Compound, Space group, System, Method, Result
tetragonal Sr2Au4Ga3Al, "P-4m2, #115", "neutral native gallium interstitial, 30-atom cell", rev-vdW-DF2, DOS near E_F (about ±0.4 eV) 0.401 states/eV per atom
orthorhombic Pt5NiGeSi2, "Amm2, #38", "(010) surface plane, 17.3 Å film", HSE, calculated energy gap 0.00 eV
monoclinic Sr2GeO4, "P21/c, #14", "tin substitutional on germanium, 1 in 4", HISS, calculated largest eigenvalue gap in the neighborhood of the Fermi level 5.817 eV; calculated E_LUMO − E_HOMO 5.817 eV
La3Au3AlGa5, Cm, -, GGA-PBEsol, DOS near E_F (about ±0.4 eV) 0.479 states/eV per atom; mixing enthalpy with respect to R-3m LaAuGa2 and R-3m LaAuAl2 0.746 meV/atom
tetragonal MgAg2GeTe4, "I-42m, #121", "neutral magnesium-on-germanium antisite defect, 32-atom cell, from the pure elements", GGA-PBEsol, energy of formation -0.65 eV
orthorhombic KAuSe, "Cmcm, #63", -, TPSS, calculated E_g^dir 2.209 eV
orthorhombic Ti2V2GaS8, "Imm2, #44", -, GGA-PBEsol, cell volume per atom 17.4 Å³ per atom
triclinic Au2GeBi2, "P-1, #2", -, r²SCAN, ΔE_f 0.09 eV per atom